Calculated properties

1. C in Fd-3m, Pt on C's site, charge -1, spin 3/2, about Td symmetry, nucleus: Pt with 4 C at 1.88 Å, part of the defect and with the most spin: HSE06 (remark: transition-metal guests' couplings missed their lab check; much of the isotropic part may be the PAW potential's error; the orbital term is left out, and may be large) principal ¹⁹⁵Pt hyperfine value (smallest in size) -631 MHz, principal ¹⁹⁵Pt hyperfine value (middle in size) -631 MHz, principal ¹⁹⁵Pt hyperfine value (largest in size) -631 MHz, core-polarization part of the isotropic ¹⁹⁵Pt hyperfine coupling -338 MHz